DFT results

[r2SCAN+rVV10] In2HfGeTe6 (P3): formation energy = -0.5 eV/atom
[r2SCAN+rVV10] RhZn3Sb3 (Pnma): magnetic moment = 0.0 μB/atom
[r2SCAN] InRuO3 (R32): density = 7.55 g/cm³, energy above competing phases = 172 meV/atom, cohesive energy = 4.73 eV/atom
[r2SCAN] Ba2Mg(NH2)6 (R-3): volume = 10 Å³/atom
[PBEsol] antiperovskite Mn3GaC: shear modulus = 138 GPa, Young's modulus = 348 GPa
[r2SCAN] Mn3Ir4Ge(10-10) (P-6m2): surface energy = 1.8 J/m2
[r2SCAN] AgCuTh2N2Te2 (P-4m2) (remark: with spin-orbit coupling): energy above competing phases = 31 meV/atom
[r2SCAN+rVV10] Rb2Mg3GeP4 (C222): shear modulus = 19 GPa, Young's modulus = 47 GPa
[r2SCAN+rVV10] La2(Te2O4)(SO4)2 (P21/c): volume = 15 Å³/atom
[r2SCAN+U+rVV10] Co3MoTeO8 (P21212): magnetic moment = 0.0 μB/atom
[r2SCAN+U] Li2FeF4 (Cmcm): volume = 9 Å³/atom
[r2SCAN] NiCoSe4 (P2/m): density = 6.52 g/cm³, energy above competing phases = 8 meV/atom, cohesive energy = 3.57 eV/atom, states at Fermi level = 0.36 per eV per atom
[r2SCAN] MgAl2TiO6 (P1): density = 3.73 g/cm³, energy above competing phases = 33 meV/atom, cohesive energy = 6.31 eV/atom
[r2SCAN] NbW2CoB3 (Cmcm), (130) surface: surface energy = 3.3 J/m2
[r2SCAN+rVV10] Mn3CoP3 (Pm): largest atomic moment = 3.05 μB, magnetisation = 0.48 T, size of the spin polarisation at Fermi level = 17 %, lead of parallel spins over the best other order = -80 meV per magnetic atom
[r2SCAN] Sc2InN3 (P4/nmm), without spin polarization: density = 4.33 g/cm³, cohesive energy = 5.51 eV/atom, states at Fermi level = 0.176 per eV per atom
[r2SCAN+U] Cu3Nb2O8 (P-1): shear modulus = 55 GPa, Young's modulus = 143 GPa
[r2SCAN+U] CuCo3O4 (C2/m): formation energy = -1.0 eV/atom
[r2SCAN] ZrWC2 (R-3m): density = 10.81 g/cm³, energy above competing phases = 115 meV/atom, cohesive energy = 7.70 eV/atom, states at Fermi level = 0.27 per eV per atom
[r2SCAN] TiNbVIn (F-43m): shear modulus = 56 GPa, Young's modulus = 147 GPa
[PBEsol+DMFT at 600 K with a fixed double counting, paramagnetic] CrCoAl2 (P4/mmm), double counting: fixed, bands: pbesol, kelvin: 600: paramagnet's gap by DMFT = 0.0 eV, paramagnet's largest lasting local moment along one axis by DMFT = 2.81 μB, largest instantaneous local moment along one axis by DMFT = 3.24 μB
[r2SCAN+rVV10] BiCuVO6 (P1): density = 6.10 g/cm³, energy above competing phases = 55 meV/atom, cohesive energy = 4.77 eV/atom, states at Fermi level = 0.05 per eV per atom
[HSE06] chalcopyrite zinc germanium arsenide (I-42d): calculated least direct gap = 1.11 eV, calculated band gap with spin-orbit coupling = 1.02 eV [expt.: band gap = 1.15 eV, band gap = 1.16 eV (chalcopyrite)]
[r2SCAN+rVV10] Sr5Bi6NiO12Cl6 (Amm2): magnetic moment = 0.0 μB/atom
[r2SCAN+rVV10] Zr(HPO4)F2 (C2/m): bulk modulus = 64 GPa
[r2SCAN+U] Li2FeO3 (C2/m): shear modulus = 74 GPa, Young's modulus = 179 GPa
[r2SCAN+U] CuNi2O3 (C2/m): volume = 9 Å³/atom
[r2SCAN+U] CdMnO3 (R-3c): magnetic moment = 0.0 μB/atom
[r2SCAN] La8Fe4Ti4SiAs3N12 (P4mm): magnetic moment = 0.0 μB/atom
[HSE06 fit to orders, Monte Carlo] CuO (C2/c), transition: Néel: Néel temperature by the fit to orders in HSE06 = 102 K [expt.: CuO (monoclinic, C2/c): Néel temperature = 230 K (specific heat)]
[r2SCAN+rVV10] Cr4Sb2P3 (Pmn2_1) (remark: the magnetic order is undecided): magnetic moment = 0.3 μB/atom
[HSE06] Ba3Ir2O9 (P6_3/mmc): calculated band gap = 2.1 eV